Computed values

Q: What does SCAN give for Al8CoTi2 (space group P4/mmm)?
A: The volume is 15 Å³ per atom.

Q: What does HSE06 give for Ru2MoNb3 (space group Cmmm) (-1.5% (001) biaxial strain)?
A: The calculated band gap is 0.0 eV.